Calculated properties

With r2SCAN, we obtain for Au3 Cd1 Mg2 Y3 (Amm2) an E_f of -0.75 eV atom⁻¹.
Calculations on Cu1 La1 Se3 Sn1 (P21/m) with r2SCAN+rVV10 yield an elastic constant C11 of 73.2 GPa, an elastic constant C12 of 39.2 GPa, an elastic constant C13 of 32.7 GPa, an elastic constant C22 of 109 GPa, an elastic constant C23 of 23.4 GPa and an elastic constant C33 of 89.2 GPa.
Calculations on Am1 B1 Na2 O5 (Cmcm) with r2SCAN yield a calculated minimum direct band gap of 0.69 eV and a bandgap calculated with spin–orbit coupling (SOC) of 0.52 eV.
Calculations on C10H14N2O2S (P-1) with r2SCAN+rVV10 yield a N 2p PDOS per atom integrated over occupied states of 3.5, a centre of gravity of the occupied N 2p states with respect to the top of the valence band of -4.33 eV, a S 3p PDOS per atom integrated over occupied states of 1.5 and a centre of gravity of the occupied S 3p states with respect to the top of the valence band of -7.16 eV.